First-principles data

- T2-MgAl₂C₂ (space group #164), (101̄1)-oriented surface, 7.9 Å film: DFT (r2SCAN) nearest-neighbor distance averaged over all atoms 2.071 angstrom, slab thickness between the outermost nuclei 6.507 angstrom, shortest interatomic distance 1.957 angstrom
- Hg₂Zn₄S₅Se (space group #8), point defect V_Zn⁰ (site 1 of 4), 36-atom cell, from the pure elements: DFT (PBEsol) E_form 2.82 eV
- MgCdSSe (space group P3m1): DFT (PBE) cell parameter a 4.227 angstrom, c lattice constant 6.832 angstrom, mass per unit volume 3.891 g/cc, nearest-neighbor distance averaged over all atoms 2.523 angstrom, average distance from Se to its 4 nearest neighbors 2.608 angstrom
- ordered Sn₀.₅Ge₀.₅O₂ (space group #65), point defect V_Ge⁰, 24-atom cell, from the pure elements: MACE-MPA-0 (machine-learned potential) E_form 10.97 eV
- HgSnNP (space group #156), (112̄0)-oriented surface, 3.9 Å film: DFT (PBE) surface formation energy 0.33 J/m^2
- M'-LuTaO4 (space group P2/c), (010) surface, 10.8 Å film: DFT (PBEsol) nearest-neighbor distance averaged over all atoms 1.953 angstrom, slab thickness between the outermost nuclei 9.943 angstrom, shortest interatomic distance 1.848 angstrom
- ordered In₀.₅Ga₀.₅Sb (space group #156), (112̄0)-oriented surface, 6.8 Å film: PET-OMAD-S (machine-learned potential) surface formation energy 0.41 J/m^2
- ordered Al₀.₅Ga₀.₅H₃ (space group #74), point defect V_H⁰ (next to 1 Al and 1 Ga), 32-atom cell: PW91 theoretical largest gap near E_F 0.915 eV, theoretical electronic gap between occupied and empty levels 0.000 eV
- Ag₆ZnSn intermetallic (space group #25), point defect Ag_Sn⁰, 32-atom cell: SCAN mean density of states in a window of roughly ±0.4 eV centred on E_F 0.280 states/eV per atom
- SiO₂, (110) film, about 12 Å thick, with S for the outermost O: DFT (PBEsol) electron affinity (EA) 3.78 eV
- TaVO5 (space group P21/m), (010) surface, 7.5 Å film: r²SCANh electron affinity (EA) 4.67 eV
- Bi3AsSe6 (space group Cm), sheet, 1 layer: MACE-MPA-0+D3(BJ) (machine-learned potential) cleaving energy 0.34 J/m^2